First-principles data

According to DFT-PBEsol, the (100) face of SrAl4 intermetallic in #139 (6.6 Å slab) (remark: doubtful) has a density of states within about 0.2 eV of the Fermi level of 0.557 states/eV per atom.